Simulation summary

crystal; space group; theory; shear modulus G [GPa]; tensile modulus [GPa]
YFe2B2; I4/mmm, #139; GGA-PBE; 84.7; 207
TlBS3; P21/c, #14; r2SCAN+rVV10; 14; 36